DFT results

formula & case & theory & remark & (1+/3+) thermodynamic transition level above the valence band edge [eV] & (0/1+) thermodynamic transition level above the valence band edge [eV] \\
\hline
interstitially incorporated Al in amorphous SiO$_{2}$ & averaged over cells with only the lowest-energy site of each counted & DD-PBE0 on r2SCAN geometries & not checked against measurements; a learned potential made the glass & 4.33 & 6.85 \\